Computed values

r²SCAN run on 6H-BaRuO3 (P63/mmc), (10-10) surface, ending in half a plane of Ba2Ru2 over O finished: atom-projected moment m of the Ru atoms closest to the surface = 0.69 μB
r²SCAN run on Ba2IrO4 (I41/acd), (001) surface, ending in O over Ba finished: atom-projected moment m of the Ir atoms closest to the surface = 0.35 μB
r²SCAN run on KV4O8 (I4/m), (001) surface, ending in KV4O8 over KV4O8 finished: atom-projected moment m of the V atoms closest to the surface = 0.31 μB
r2SCAN+rVV10 run on C14H14CuN4O8 (P-1), (01-1) surface, ending in H over H (out of CH), C (out of CH), O, H (out of CH), CN, C (out of CH) and CH finished: atom-projected moment m of the Cu atoms closest to the surface = 0.66 μB
r2SCAN+U run on (110)-oriented orthorhombic MnNa₅O₄ surface (Pmn2₁), outermost layer Na, subsurface Na and O finished: atom-projected moment m of the Mn atoms closest to the surface = 3.16 μB
r²SCAN run on ZrCo4Zn (F-43m), (110) surface, ending in half a plane of Co over ZrCo2Zn finished: atom-projected moment m of the Co atoms closest to the surface = 1.90 μB, atom-projected moment m of the Zr atoms closest to the surface = 0.35 μB
r²SCAN run on (100)-oriented tetragonal Co₂MgSi surface (P4/mmm), outermost layer half a layer of Co, subsurface MgSi finished: atom-projected moment m of the Co atoms closest to the surface = 1.50 μB
r²SCAN run on (100)-oriented orthorhombic SnCoY surface (Pnma), outermost layer Y, subsurface Co finished: atom-projected moment m of the Co atoms closest to the surface = 1.63 μB
r2SCAN+U run on (010)-oriented monoclinic CrFeY₂O₆ surface (P2₁/c), outermost layer 2 O, subsurface Y finished: atom-projected moment m of the Fe atoms closest to the surface = 3.78 μB, atom-projected moment m of the Cr atoms closest to the surface = 2.23 μB
r²SCAN run on Ti3P (P42/n), (100) surface, ending in Ti over P and Ti finished: atom-projected moment m of the Ti atoms closest to the surface = 0.95 μB
r²SCAN run on (100)-oriented monoclinic W₃U₂Si₄ surface (P2₁/c), outermost layer Si, subsurface U finished: atom-projected moment m of the U atoms closest to the surface = 2.29 μB
r²SCAN run on (0001)-oriented rhombohedral IrBiSr₂O₆ surface (R-3), outermost layer half a layer of Bi, subsurface Sr finished: atom-projected moment m of the Ir atoms closest to the surface = 0.70 μB
r²SCAN run on NiPt (R-3m), (10-11) surface, ending in half a plane of Ni over Pt finished: atom-projected moment m of the Ni atoms closest to the surface = 1.12 μB
r2SCAN+U run on (100)-oriented low-temperature tetragonal NiLa₂O₄ surface, outermost layer half a layer of O, subsurface O finished: atom-projected moment m of the Ni atoms closest to the surface = 1.58 μB
r²SCAN run on (101)-oriented tetragonal Co₂LaAs₂ surface (I4/mmm), outermost layer As, subsurface Co finished: atom-projected moment m of the Co atoms closest to the surface = 0.81 μB
r²SCAN run on CePdIn4 (Cmcm), (112) surface, ending in In over Pd and CeIn2 finished: atom-projected moment m of the Ce atoms closest to the surface = 1.07 μB
r2SCAN+U run on (11-22)-oriented trigonal RuCoSrO₆ surface (P312), outermost layer half a layer of O, subsurface O, half a layer of O and SrCoRu finished: atom-projected moment m of the Ru atoms closest to the surface = 0.34 μB
r²SCAN run on (110)-oriented orthorhombic CuBa₂F₆ surface (Cmce), outermost layer F, subsurface Ba finished: atom-projected moment m of the Cu atoms closest to the surface = 0.74 μB
r²SCAN run on (101)-oriented tetragonal ZnGdAsO surface (P4/nmm), outermost layer Gd, subsurface ZnO finished: atom-projected moment m of the Gd atoms closest to the surface = 6.77 μB
r²SCAN run on (101)-oriented tetragonal Pt₄Ni₃Ta surface (I4/mmm), outermost layer half a layer of Ni, subsurface Pt, Ni, Pt and Ta finished: atom-projected moment m of the Ni atoms closest to the surface = 0.65 μB
r²SCAN run on (10-10)-oriented hexagonal Nb₃NiS₆ surface (P6₃22), outermost layer half a layer of Nb₂S₄, subsurface NiNb₂S₄ finished: atom-projected moment m of the Ni atoms closest to the surface = 0.79 μB
r²SCAN run on (10-10)-oriented trigonal Rh₃Mg₂Te surface (P-3m1), outermost layer half a layer of RhTe, subsurface MgRh finished: atom-projected moment m of the Rh atoms closest to the surface = 0.11 μB
r²SCAN run on Gd2Cu(SO4)2(TeO3)2 (P-1), (001) surface, ending in Gd over O finished: atom-projected moment m of the Gd atoms closest to the surface = 6.85 μB, atom-projected moment m of the Cu atoms closest to the surface = 0.68 μB
r²SCAN run on (121)-oriented tetragonal NiCo₄ surface (I4/m), outermost layer NiCo4, subsurface NiCo4 finished: atom-projected moment m of the Co atoms closest to the surface = 2.02 μB, atom-projected moment m of the Ni atoms closest to the surface = 0.83 μB
r²SCAN run on (001)-oriented tetragonal Pt₂Pd₂Co surface (I4/mmm), outermost layer Pd, subsurface Pt finished: atom-projected moment m of the Pt atoms closest to the surface = 0.37 μB, atom-projected moment m of the Co atoms closest to the surface = 2.27 μB
r2SCAN+U run on (0001)-oriented trigonal CrLaTeO₆ surface (P-31c), outermost layer half a layer of La, subsurface 3 O finished: atom-projected moment m of the Cr atoms closest to the surface = 2.38 μB
r²SCAN run on (10-10)-oriented hexagonal CrNbGe surface (P-62m), outermost layer Nb, subsurface Ge finished: atom-projected moment m of the Nb atoms closest to the surface = 0.87 μB, atom-projected moment m of the Cr atoms closest to the surface = 3.12 μB
r2SCAN+U run on (011)-oriented α-MnSO₄ surface, outermost layer 2 O, subsurface 2 O and S finished: atom-projected moment m of the Mn atoms closest to the surface = 4.14 μB
r²SCAN run on (101)-oriented tetragonal Fe₄CaRbAs₄ surface (P4/mmm), outermost layer As, subsurface As and Fe finished: atom-projected moment m of the Fe atoms closest to the surface = 2.97 μB
r²SCAN run on CeAu2In (Fm-3m), (100) surface, ending in half a plane of Au over CeIn finished: atom-projected moment m of the Ce atoms closest to the surface = 0.97 μB
r²SCAN run on (111)-oriented monoclinic CrMg₅S₆ surface (C2/m), outermost layer Mg₂S₂, subsurface MgCrS₂ finished: atom-projected moment m of the Cr atoms closest to the surface = 3.39 μB
r2SCAN+rVV10 run on Mn2TaSe6 (C2/m), (40-1) surface, ending in Se (out of MnSe) over Mn (out of MnSe) and Se finished: atom-projected moment m of the Mn atoms closest to the surface = 3.61 μB